First-principles data

## TaWCN (#123)
GGA-PBEsol results
volume: 10.4 Å³ per atom

## InGaAs2 (#156)
RPBE results
volume: 27.5 Å³ per atom